CuO2Sc, film with its surfaces parallel to the (11-20) planes, with a thickness of about 10 Å; optPBE-vdW; E_vac − E_CBM 2.30 eV
AgLaSeTe (11-20) [R-3m], slab thickness = 9.5 Å; LDA; E_vac − E_CBM 3.39 eV
O4VW (100) [Pmn2_1], slab thickness = 5.6 Å; r²SCAN+rVV10; E_vac − E_CBM 4.02 eV
Na4OI2 [I4/mmm], (100) surface, 6.9 Å film; HSE06; E_vac − E_CBM 2.11 eV